Calculated properties

formula; symmetry; case; method; remark; result
Y₄AuCSb; Cmcm, #63; 197Au nuclear gamma resonance (NGR) spectrum; r2SCAN; -; "electric quadrupole splitting at the gold nucleus 4.77 mm/s; EFG tensor eigenvalue Vzz for Au 44.4 ×10²¹ V/m²; (Vxx − Vyy)/Vzz at the Au site 0.27"
AlVO₄ (aluminum vanadate); P1̄, #2; Mo_V, 2i site at (0.48, 0.2, 0.38), under the growth conditions most favorable for the defect; r2SCAN with HSE06 band edges; further charges may be stable; defect formation energy at mid-gap -0.19 eV
BaAl4O7; Pnma; Eu on Ba's site, in the growth that favours it most; r2SCAN with HSE06 band edges; -; defect formation energy at mid-gap 0.75 eV
Sr₆PdN; C2/m, #12; -; r2SCAN+rVV10; -; resistivity–mean free path product along the worst axis 58.8 ×10⁻¹⁶ Ω m²
CuAu-ordered Ga₀.₅Al₀.₅N; P4̄m2, #115; -; r2SCAN; -; "highest linear electro-optical (Pockels) coefficient 0.33 pm/V; maximum electro-optic figure of merit n³r 3.54 pm/V; maximum n³r/ε with ε along the applied field 0.40 pm/V"
Mo2NiIr; Pmm2; -; r2SCAN; -; bulk modulus B 292 GPa
La2Rh3IrGa4; P-4m2; -; r2SCAN; -; "Ir quadrupolar coupling constant CQ (absolute value) 517 MHz; highest NQR transition frequency for Ir 258 MHz"
Zn3WN4; Pmn21; W on Zn's site, site 4b at 0.25 0.33 0.5; r2SCAN with HSE06 band edges; -; "transition level ε(0/-) measured down from the CBM 0.97 eV; transition level ε(-/2-) measured down from the CBM 0.56 eV"
Mg₂NiAu; P4/mmm, #123; -; r2SCAN; -; "(Vxx − Vyy)/Vzz at the Au site 0.00; Au quadrupolar coupling constant CQ (absolute value) 71.5 MHz; highest NQR transition frequency for Au 35.7 MHz"
RbLaW₂O₈ (rubidium lanthanum tungstate); C2/m, #12; v_W, site multiplicity 4, Wyckoff letter i, coordinates 0.3, 0, 0.07; r2SCAN with HSE06 band edges; -; number of unpaired electrons per defect of charge +4 2
CaHfNbIr₂; I4̄m2, #119; -; r2SCAN; -; "EFG tensor eigenvalue Vzz for Ir -23.7 ×10²¹ V/m²; (Vxx − Vyy)/Vzz at the Ir site 0.22; Ir quadrupolar coupling constant CQ (absolute value) 468 MHz; highest NQR transition frequency for Ir 236 MHz"
La6IrPt3; P21/c; -; r2SCAN; -; "EFG tensor eigenvalue Vzz for Ir 15.2 ×10²¹ V/m²; (Vxx − Vyy)/Vzz at the Ir site 0.15; Ir quadrupolar coupling constant CQ (absolute value) 301 MHz; highest NQR transition frequency for Ir 151 MHz"